1. LuScSb [I4/mmm]: PBEsol cell volume per atom 23.8 Å3/atom